{"compound": "MnPd4Zn3", "space_group": "Pmmm", "method": "r2SCAN+rVV10", "D(E) averaged from about 0.4 eV below to about 0.4 eV above E_F [states/eV per atom]": 0.248, "spin polarization near E_F [%]": -15.89, "maximum spin magnetic moment on a single atom [Bohr magnetons]": 4.242}
{"compound": "HfPtAl", "space_group": "P-62c", "system": "Pd-on-Pt substitution (Pd(Pt)) (9-fold site), 1 in 12", "method": "DFT-PBEsol", "D(E) averaged from about 0.4 eV below to about 0.4 eV above E_F [states/eV per atom]": 0.411}
{"compound": "Sc2ZnAl3", "space_group": "P6_3/mmc", "system": "Cu-on-Zn substitution (Cu(Zn)), 1 in 6", "method": "DFT-r2SCAN", "D(E) averaged from about 0.4 eV below to about 0.4 eV above E_F [states/eV per atom]": 0.653}
{"compound": "Pt3Cu2Al10", "space_group": "C2/m", "method": "SOGGA", "remark": "doubtful", "D(E) averaged from about 0.4 eV below to about 0.4 eV above E_F [states/eV per atom]": 0.359}